Calculated properties

compound & space group & system & functional & calculated band-gap energy [eV] \\
\hline
rhombohedral SrB2PtO6 & R-3 & under 6 GPa & GLLB-SC & 3.83 \\